{"formula": "hcp Ru(0001) / 4 atomic planes of W2N (fcc metal with ordered N in half of its octahedral holes)(001) / hcp Ru(0001) junction", "case": "films in order from the bottom, supercell of 15/5/15 surface cells, strained ≤ 2.4% to match, close-packed rows of each film at 4° then 4° to those of the film below", "xc": "RPBE", "remark": "the same calculation in r2SCAN missed its lab check; an idealized interface; a layer is distorted or partly rebuilt; a lower structure may exist", "work of adhesion per unit area between the lower ruthenium crystal and W2N [J/m²]": 3.96}
{"formula": "the B20 CoSi(001) / 4 atomic planes of bcc Ta(110) / B20 CoSi(001) junction", "case": "listed from the bottom up, matched at 5:12:5 surface cells, strained by up to 3.2%, each crystal's close-packed rows turned from the last one's by 8° then 8°", "xc": "PBEsol", "remark": "the same calculation in r2SCAN missed its lab check; an idealized interface", "work of adhesion (between the lower CoSi and the Ta) [J/m²]": 4.17}
{"formula": "IrAl(110) (CsCl-type) / TaN(111) (rock-salt, 7 atomic layers, N-terminated) / IrAl(110) (CsCl-type) stack", "case": "films in order from the bottom, supercell of 8/12/8 surface cells, strained ≤ 3.2% to match, close-packed rows of each film at 7° then 7° to those of the film below", "xc": "r2SCAN", "remark": "this method missed its lab check; an idealized interface; a layer is distorted or partly rebuilt; counted to the lower form of the bare face", "work of adhesion between the lower IrAl and the TaN [J/m²]": 1.35, "W_adh of the upper IrAl on TaN [J/m²]": 1.20}